r²SCAN run on Ti11Ni4Zn9 (Cmmm, orthorhombic) finished: net magnetic moment = 0.25 μB per atom
r2SCAN+U run on Tl3Mg2NiF9 (P-3m1, trigonal) finished: mean Bader basin volume (Tl) = 23.3 Å³, mean Bader basin volume (Mg) = 4.7 Å³, mean Bader basin volume (Ni) = 8.8 Å³, mean Bader basin volume (F) = 12.9 Å³
r²SCAN run on CaBiF5 (C2/c, monoclinic) finished: electron mass (along c) = 0.66 m_e, electron mass (along b) = 4.3 m_e
r²SCAN run on ZrO(SeO4) (C2/c, monoclinic) finished: hole mass (along c) = 0.23 m_e
r²SCAN run on CoRhAs6 (C2/m, monoclinic) finished: mean Bader basin volume (Co) = 11.6 Å³, mean Bader basin volume (Rh) = 16.8 Å³, mean Bader basin volume (As) = 19.4 Å³
r2SCAN+rVV10 run on C2H7BaO8P (P2_1/c, monoclinic) finished: gap slope with pressure = -14.7 meV/GPa, calculated gap slope with log volume = 0.43 eV, hydrostatic bulk modulus = 29.5 GPa
r²SCAN run on Y4Ru2Pd (R-3m, rhombohedral) finished: permittivity at 633 nm (ε1) = -6.1, permittivity at 633 nm (ε2) = 19
r²SCAN run on Sc3PdCu2In3 (P-62m, hexagonal) finished: width of hyperbolic range = 0.00 eV, mean interband ε2 from 800 to 2500 nm = 31
r²SCAN run on Hf4RhPd (Cmmm, orthorhombic) (remark: metallic, and in good metals electrons carry most of the heat) finished: bulk over shear modulus = 2.34, longitudinal sound speed = 4.19 km/s, transverse sound speed = 2.19 km/s, mean sound speed = 2.45 km/s, Debye temperature = 273 K, minimum lattice thermal conductivity = 0.67 W/(m K)
r2SCAN+rVV10 run on Ta2IrS6 (C2/m, monoclinic) finished: mean interband ε2 from 800 to 2500 nm = 6.8
r2SCAN+rVV10 run on Ca2FeRuB2 (P-4m2, tetragonal) finished: mean Bader basin volume (Ca) = 20.3 Å³, mean Bader basin volume (Fe) = 11.9 Å³, mean Bader basin volume (Ru) = 17.5 Å³, mean Bader basin volume (B) = 17.1 Å³
r2SCAN+U+rVV10 run on KMnAcCl6 (P-31c, trigonal) finished: Neel temperature = 0.38 K, mean field temperature = 0.52 K, Curie Weiss temperature = -0.52 K, magnon bandwidth = 0.054 meV, fastest magnon speed = 0.052 km/s, slowest magnon speed = 0.02 km/s